Computed values

AuRbSe [#63] ((001) plane strained biaxially by +4.5%) was studied in HSE06@PBE, where its calculated bandgap equals 2.6 eV.